When a Zn atom (bonded to 4 O at 1.94 to 2.01 Å) in In-Zn-O in the amorphous phase (In:Zn at. ratio 1:5) (defect-free, quenched sample 4) is calculated with LAK on r²SCAN geometries (remark: such values missed their lab check; a learned potential made the glass), the ⁶⁷Zn quadrupole coupling C_Q (eQV_zz/h) is 22.2 MHz.